Crystal; Symmetry; System; Functional; Remark; Result
Ti2N; P-3m1; on the lattice of Hf2N; r2SCAN; -; "DOS near E_F (about ±0.2 eV) 0.843 states/eV per atom; Fermi velocity averaged over the Fermi surface 2.272 10⁵ m/s"
Sc3Cu2Zn; P4/mmm; +0.5% uniaxial strain along [110]; HSE06; -; "DOS near E_F (about ±0.2 eV) 0.508 states/eV per atom; total energy per atom referenced to zero strain 0.198 meV/atom; σ (uniaxial, tension positive) 0.613 GPa"
Al2NP; P-4m2; -; PBEsol; doubtful: the average over energy may be far from the value at the Fermi level itself, and can even change the other way; DOS near E_F (about ±0.2 eV) 0.141 states/eV per atom
Y2PdGa; Amm2; -; vdW-DF; -; "DOS near E_F (about ±0.2 eV) 0.863 states/eV per atom; Fermi velocity averaged over the Fermi surface 2.728 10⁵ m/s"
Mg2Cu3S4Te; R3m; +3% uniaxial strain along [0001]; LDA; -; "DOS near E_F (about ±0.2 eV) 0.579 states/eV per atom; total energy per atom referenced to zero strain 4.766 meV/atom; σ (uniaxial, tension positive) 2.635 GPa"
TiFeCoSi; F-43m; -0.75% biaxial strain in the (001) plane; MS-B86bl; -; "DOS near E_F (about ±0.2 eV) 0.434 states/eV per atom; Fermi velocity averaged over the Fermi surface 2.515 10⁵ m/s; spin polarization near E_F 100 %; maximum spin magnetic moment on a single atom 0.688 Bohr magnetons; total energy per atom referenced to zero strain 1.151 meV/atom; avg. in-plane stress (+ = tension) -1.920 GPa"
K3NaN4Br2; Cm; -; optB88-vdW; -; DOS near E_F (about ±0.2 eV) 0.568 states/eV per atom
MgTiPtZn; F-43m; -; r²SCAN+SOC; -; "DOS near E_F (about ±0.2 eV) 0.443 states/eV per atom; Fermi velocity averaged over the Fermi surface 2.872 10⁵ m/s"
SrTiPt2Ga; I-4m2; -1.5% biaxial strain in the (001) plane, other dimensions held; LAK; -; "DOS near E_F (about ±0.2 eV) 0.881 states/eV per atom; total energy per atom referenced to zero strain 6.895 meV/atom; avg. in-plane stress (+ = tension) -3.547 GPa"
NbWSe4; Cm; -; r²SCAN+rVV10; -; DOS near E_F (about ±0.2 eV) 0.424 states/eV per atom
Cu3Ir4Si2; P-3m1; -; r2SCAN; -; DOS near E_F (about ±0.2 eV) 0.470 states/eV per atom
YZrNi4Ga2; P-6m2; -; AM05; -; DOS near E_F (about ±0.2 eV) 0.682 states/eV per atom